DFT-PBEsol predicts that Al2GaPAs2 [Imm2] has a calculated electronic band gap of 1.33 eV.